Calculated properties

Crystal  Space group  Theory  Bulk elastic modulus [GPa]
La2Rh  Pnnm  MACE-MPA-0 (machine-learned potential)  41